formula	case	functional	lattice thermal conductivity in its best direction at 300 K by the Boltzmann equation in r2SCAN [W/(m K)]	mean lattice thermal conductivity with one isotope of each element at 300 K by the Boltzmann equation in r2SCAN [W/(m K)]	share of the heat-carrying phonons' scattering that is by four-phonon collisions at 300 K by the Boltzmann equation in r2SCAN [%]	free path beyond which half of the heat is carried at 300 K by the Boltzmann equation in r2SCAN [nm]	lattice thermal conductivity along a at 300 K by the Boltzmann equation in r2SCAN [W/(m K)]	lattice thermal conductivity along b at 300 K by the Boltzmann equation in r2SCAN [W/(m K)]
spinel MgAl$_2$S$_4$	temperature: 300	r2SCAN+rVV10	11.14	11.23	4.4	75.3	11.14	11.14